Task: estimate the SevenNet-0 (machine-learned potential) result for spinel MgIn2O4 [Fd-3m].
Answer: bulk modulus 127 GPa

Task: estimate the PBEsol result for Al4AsP3 [P-43m].
Answer: bulk modulus 83 GPa